{"formula": "Ta2CoAl3", "sg": "R-3m", "case": "at 2.5 GPa", "xc": "LDA", "computed E_g [eV]": 0.00}
{"formula": "BaScAgS2Se", "sg": "Cmcm", "xc": "HSE06", "computed E_g [eV]": 1.96}
{"formula": "Na2ZnSiSe4", "sg": "No. 82", "xc": "HSE06", "computed E_g [eV]": 3.29}
{"formula": "MoGa", "sg": "Cmcm", "xc": "WC", "computed E_g [eV]": 0.00}
{"formula": "RbKHgSe", "sg": "No. 119", "xc": "HSE06", "computed E_g [eV]": 2.58}
{"formula": "Fe2B", "sg": "No. 12", "xc": "AM05", "computed E_g [eV]": 0.00, "measured": "Fe2B (I4/mcm): band gap = 0 eV (a metal, no gap)"}
{"formula": "LaGeN2F", "sg": "Cmcm", "case": "-1.6% uniaxial strain along [100]", "xc": "mBJ", "computed E_g [eV]": 2.58}
{"formula": "GaB2P3", "sg": "No. 156", "case": "P = 16 GPa", "xc": "r2SCAN", "computed E_g [eV]": 0.00}
{"formula": "SrCu2Te2", "sg": "No. 139", "xc": "PBEsol+D3", "computed E_g [eV]": 0.24}
{"formula": "w-BN", "sg": "No. 186", "case": "sheared by +3.38% between the [1-100] and [11-20] axes", "xc": "HISS", "computed E_g [eV]": 7.15, "measured": "unstrained BN (hexagonal, P63/mmc): band gap = 5.9 eV"}
{"formula": "Mg2Hg2Se3Te", "sg": "No. 156", "xc": "N12-SX", "computed E_g [eV]": 0.80}
{"formula": "AgAl3", "sg": "No. 63", "xc": "HSE06", "computed E_g [eV]": 0.00}
{"formula": "Hf4N4AtBr3", "sg": "Fmm2", "xc": "DD-PBE0", "computed E_g [eV]": 3.38}
{"formula": "ordered Si0.5Ge0.25Sn0.25", "sg": "No. 42", "case": "+1.5% strain along [001], no Poisson relaxation", "xc": "PBEsol", "computed E_g [eV]": 0.00}
{"formula": "In4N2PAs", "sg": "No. 6", "case": "sheared by +6.75% between the [010] and [001] axes", "xc": "PBEsol", "computed E_g [eV]": 0.00}
{"formula": "ordered GaAs0.8P0.2", "sg": "No. 44", "xc": "r2SCAN", "computed E_g [eV]": 1.20, "measured": "GaAs0.8P0.2 (alloy, F-43m): band gap = 1.67 eV (polycrystal, 1e+17 carriers per cm³, 300 K, direct, electroreflectance)"}
{"formula": "AsF4", "sg": "P1", "case": "at 3 GPa", "xc": "HSE06+D3(BJ)", "computed E_g [eV]": 6.55}
{"formula": "Hf6CNO", "sg": "P312", "case": "-4.5% uniaxial strain along [1-100], other dimensions held", "xc": "HSE06", "computed E_g [eV]": 0.00}
{"formula": "Li2TlPO4", "sg": "No. 121", "xc": "HSE06", "computed E_g [eV]": 4.54}
{"formula": "HgMgSe2", "sg": "Pmc21", "case": "+3.6% biaxial strain in the (001) plane, other dimensions held", "xc": "r2SCAN0", "computed E_g [eV]": 2.25}
{"formula": "ordered AlAs0.2Sb0.8", "sg": "No. 160", "case": "+3% strain along [1-100], no Poisson relaxation", "xc": "HSE06", "computed E_g [eV]": 0.90}
{"formula": "HfSc3Ta4Ga4", "sg": "No. 107", "case": "uniaxial strain ε = -1.5% along [100]", "xc": "HSE06", "computed E_g [eV]": 0.00}
{"formula": "BaMgGa", "sg": "No. 129", "case": "fixed BaMgSi cell", "xc": "HSE06", "computed E_g [eV]": 0.00}
{"formula": "Al2AsPSe6Te2", "sg": "P1", "xc": "vdW-DF-cx", "computed E_g [eV]": 0.49}
{"formula": "InAl2NP2", "sg": "Imm2", "case": "at 4 GPa", "xc": "HSE06", "computed E_g [eV]": 1.92}
{"formula": "PbHg2ZnTe4", "sg": "Pmm2", "xc": "PBE0", "computed E_g [eV]": 1.35}
{"formula": "MgTa2Zr", "sg": "P4mm", "case": "on the lattice of MgHf2Zr", "xc": "sX-LDA", "computed E_g [eV]": 0.00}
{"formula": "Rb2NiF6", "sg": "Fm-3m", "case": "on the lattice of Cs2NiF6", "xc": "HSE06", "computed E_g [eV]": 4.46}
{"formula": "LiLa2CuO2Te2", "sg": "No. 115", "xc": "HSE06", "computed E_g [eV]": 2.65}
{"formula": "NbRuFe4", "sg": "F-43m", "xc": "PBEsol", "computed E_g [eV]": 0.00}
{"formula": "MgLi2SnSe4", "sg": "No. 82", "xc": "HSE06", "computed E_g [eV]": 2.82, "measured": "MgLi2SnSe4 (orthorhombic): band gap = 2.62 eV"}
{"formula": "ReNi5", "sg": "No. 189", "xc": "HSE06", "computed E_g [eV]": 0.00}